With GGA-PBEsol, we obtain for barium strontium germanide (BaSrGe) in F4̄3m, No. 216 an enthalpy of formation of -0.48 eV/atom.
With HSE, we obtain for Fr₂Rb₂Cu₃AgTe₄ in Cm, No. 8 an enthalpy of formation of -0.72 eV/atom.
With HSE, we obtain for Rb₂K₃AgO₂Te in Pmm2, No. 25 (remark: doubtful: it includes the strain energy of another functional's geometry) an enthalpy of formation of -1.02 eV/atom.
With GGA-PBEsol, we obtain for PbMgSnS3 in Imm2 an enthalpy of formation of -0.79 eV/atom.
With WC, we obtain for CsSiH₃ in P2₁/m, No. 11 an enthalpy of formation of -0.25 eV/atom.
Calculations on ScAlCO in P6₃mc, No. 186 with vdW-DF2 yield an enthalpy of formation of -2.02 eV/atom.
Calculations on intermetallic ScAuAg in I4mm, No. 107 with GGA-PBEsol yield an enthalpy of formation of -0.63 eV/atom.
With MACE-MPA-0 (machine-learned potential), we obtain for rubidium aluminum indium iodide (RbAlIn₂I₆) in R3, No. 146 an enthalpy of formation of -0.85 eV/atom.
Calculations on Pb₃CdSTe₃ in Amm2, No. 38 with PET-OMAD-S (machine-learned potential) yield an enthalpy of formation of -0.36 eV/atom.
Calculations on Cd₄Hg₂Se₂TeS₃ in C2, No. 5 with SevenNet-0 (machine-learned potential) yield an enthalpy of formation of -0.44 eV/atom.
Calculations on barium magnesium copper phosphide (Ba₃Mg₂Cu₂P₄) in P3̄m1, No. 164 with r²SCAN yield an enthalpy of formation of -0.99 eV/atom.
Calculations on AgAuZnSiTe₄ in I4̄, No. 82 with HSE yield an enthalpy of formation of -0.23 eV/atom.